Calculations on the 14 Ga atoms in In-Ga-Zn oxide (amorphous, 3:1:1 metal atomic ratio) (no defects, quench #2) with r2SCAN meta-GGA (remark: not checked against measurements; a learned potential made the glass) yield a std dev of initial-state ΔBE(Ga 1s) over atomic sites of 0.14 eV, a most negative deviation of the initial-state gallium 1s binding energy from its mean of -0.26 eV and a largest positive deviation of the initial-state Ga 1s core-electron binding energy (CEBE) from its mean over the atoms of 0.24 eV.
Calculations on the 6 Ga atoms in amorphous In-Ga-Zn oxide (In:Ga:Zn = 10:1:1) (defect-free, quenched sample 2) with r2SCAN meta-GGA (remark: not checked against measurements; a learned potential made the glass) yield a std dev of initial-state ΔBE(Ga 1s) over atomic sites of 0.13 eV, a most negative deviation of the initial-state gallium 1s binding energy from its mean of -0.13 eV and a largest positive deviation of the initial-state Ga 1s core-electron binding energy (CEBE) from its mean over the atoms of 0.20 eV.
With r2SCAN meta-GGA, we obtain for the 24 Ga atoms in am-InGaZnO$_4$ (no defects, quench #7) (remark: not checked against measurements; a learned potential made the glass) a std dev of initial-state ΔBE(Ga 1s) over atomic sites of 0.30 eV, a most negative deviation of the initial-state gallium 1s binding energy from its mean of -0.47 eV and a largest positive deviation of the initial-state Ga 1s core-electron binding energy (CEBE) from its mean over the atoms of 0.64 eV.
Calculations on the 28 Ga atoms in In-Ga-Zn oxide (amorphous, 2:2:1 metal atomic ratio) (no defects, quench #6) with r2SCAN meta-GGA (remark: not checked against measurements; a learned potential made the glass) yield a std dev of initial-state ΔBE(Ga 1s) over atomic sites of 0.18 eV, a most negative deviation of the initial-state gallium 1s binding energy from its mean of -0.41 eV and a largest positive deviation of the initial-state Ga 1s core-electron binding energy (CEBE) from its mean over the atoms of 0.32 eV.
With r2SCAN meta-GGA, we obtain for the 12 Ga atoms in In-Ga-Zn oxide (amorphous, 1:1:4 metal atomic ratio) (no defects, quench #3) (remark: not checked against measurements; a learned potential made the glass) a std dev of initial-state ΔBE(Ga 1s) over atomic sites of 0.14 eV, a most negative deviation of the initial-state gallium 1s binding energy from its mean of -0.33 eV and a largest positive deviation of the initial-state Ga 1s core-electron binding energy (CEBE) from its mean over the atoms of 0.28 eV.
With r2SCAN meta-GGA, we obtain for the 60 Ga atoms in amorphous In-Ga oxide (In:Ga = 1:5) (defect-free, quenched sample 2) (remark: not checked against measurements; a learned potential made the glass) a std dev of initial-state ΔBE(Ga 1s) over atomic sites of 0.20 eV, a most negative deviation of the initial-state gallium 1s binding energy from its mean of -0.41 eV and a largest positive deviation of the initial-state Ga 1s core-electron binding energy (CEBE) from its mean over the atoms of 0.42 eV.
Calculations on the 21 Ga atoms in In-Ga-Zn oxide (amorphous, 1:3:6 metal atomic ratio) (no defects, quench #4) with r2SCAN meta-GGA (remark: not checked against measurements; a learned potential made the glass) yield a std dev of initial-state ΔBE(Ga 1s) over atomic sites of 0.28 eV, a most negative deviation of the initial-state gallium 1s binding energy from its mean of -0.45 eV and a largest positive deviation of the initial-state Ga 1s core-electron binding energy (CEBE) from its mean over the atoms of 0.56 eV.
With r2SCAN meta-GGA, we obtain for the 24 Ga atoms in In-Ga-Zn oxide (amorphous, 3:2:1 metal atomic ratio) (no defects, quench #2) (remark: not checked against measurements; a learned potential made the glass) a std dev of initial-state ΔBE(Ga 1s) over atomic sites of 0.33 eV, a most negative deviation of the initial-state gallium 1s binding energy from its mean of -0.66 eV and a largest positive deviation of the initial-state Ga 1s core-electron binding energy (CEBE) from its mean over the atoms of 0.77 eV.